DFT results

| Compound | Symmetry | System | Method | Remark | Calculated band gap [eV] |
|---|---|---|---|---|---|
| CdMg$_{3}$S$_{3}$Se | Amm2 | - | HSE | - | 2.98 |
| RuCuAl$_{3}$ (110) | I4mm | 8.8 Å film | HSE | - | 0.00 |
| NbAu | Cmme | - | r²SCAN | - | 0.00 |
| BaCa$_{3}$Zn$_{2}$N$_{2}$Sb$_{2}$ | Pm | - | r2SCANh | - | 0.97 |
| Zr$_{2}$TiO$_{6}$ (100) | P4$_{2}$/mnm | 4.8 Å film | r²SCAN | - | 4.22 |
| InMnF$_{3}$ | C2/m | - | HSE | not the ground state; doubtful: two programs disagree under PBEsol | 3.21 |
| Sc$_{2}$AsSe (11$\bar{2}$0) | R$\bar{3}$m | 7.6 Å film | HISS | - | 0.00 |
| MgZr$_{2}$Pt | P4mm | - | mBEEF | - | 0.00 |
| Hf2SiGeO8 | I-4m2 | - | DSH | - | 8.28 |
| Rb2InGaAs2O | P1 | - | r²SCAN | - | 1.35 |
| Ag$_{3}$Cu$_{2}$ | P4/nmm | - | HSE12 | - | 0.00 |
| ScZr2Co | Pnma | (100) surface, 15.4 Å film | DFT-LDA | - | 0.00 |